Calculated properties

DD-PBE0 on HSE06 geometries gives tantalum replacing hafnium in m-HfO2 (charge -1, spin 1, about C1 symmetry, nucleus: Hf with 7 O at 2.06 to 2.25 Å, 3.39 Å from the atom with the most spin) (remark: hardly checked against measurements for such a metal; the isotropic part lacks core polarization) a Hf-177 isotropic HFCC of 6.70 MHz and a ¹⁷⁷Hf dipolar HFC A_dip (A∥ = A_iso + 2A_dip) of -0.18 MHz.
r²SCAN-D4//ωB97X-D3(BJ) predicts that the gas-phase dissociative ionization e⁻ + ZrCl2(OEt) → ZrCl(OEt) + Cl⁺ + 2 e⁻ (remark: not checked against measurements; a ground state's spin is unsure) has a minimum energy thermochemically required for the reaction at 0 K of 18.42 eV.